Simulation summary

Compound & Symmetry & measured & Theory & Remark & Result \\
\hline
strontium zinc fluoride (SrZnF$_4$) & Cmc2$_1$, orthorhombic & - & DFT (r2SCAN) & without LO-TO splitting & highest optical phonon frequency at Γ 482 cm⁻¹ \\
double perovskite Cs$_2$AgAsCl$_6$ & - & - & DFT (r2SCAN) & - & electron effective mass for density of states calculations 0.87 mₑ; lightest principal electron mass 0.35 mₑ; m*$_e$ along the heaviest axis 0.35 mₑ; energy separation to the next conduction band at the CBM 2.24 eV; DOS effective mass m$_d$* for holes 1.323 mₑ; smallest principal effective mass of holes 0.487 mₑ \\
MgZnB$_2$O$_5$ & P$\bar{1}$, triclinic & - & DFT (r2SCAN) & - & theoretical E$_g$ (direct) 5.11 eV \\
lithium scandium sulfide (LiScS$_2$) & R$\bar{3}$m, rhombohedral & - & hybrid DFT (HSE06) & - & average volume per atom 18 Å³ per atom \\
sodium manganese antimonide (NaMnSb) & Cmcm, orthorhombic & - & r2SCAN+rVV10 & - & E$_{form}$ -0.4 eV atom⁻¹ \\
Cs4Br3Cl9 & Pm & - & an optimally tuned hybrid with spin-orbit coupling & - & theoretical band gap 5.4 eV \\
CdIn2Se4 & I-42m & CdIn2Se4 (α): band gap 1.61 eV (83 K, indirect, unpolarized, photoconductivity) & hybrid DFT (HSE06) & - & theoretical band gap 1.7 eV \\
LaAg$_2$ intermetallic & Imma, orthorhombic & - & DFT (r2SCAN) & - & total magnetic moment per atom 0.0 μB/atom \\
LiGeI$_3$ & Cm, monoclinic & - & hybrid DFT (HSE06) & - & theoretical band gap 2.4 eV \\
lithium nickel arsenide (LiNiAs) & Pnma, orthorhombic & - & DFT (r2SCAN) & - & total magnetic moment per atom 0.0 μB/atom \\
actinium nickel germanide (AcNiGe$_3$) & I4mm, tetragonal & - & DFT (r2SCAN) & - & bulk resistivity at room temperature 14 μΩ-cm \\
magnesium thallium antimonide (MgTlSb) & Pnma, orthorhombic & - & r2SCAN+rVV10 & - & density ρ 6.87 g/cc; E$_{hull}$ (compound itself excluded from the hull) -17 meV atom⁻¹; atomization energy per atom 2.63 eV atom⁻¹ \\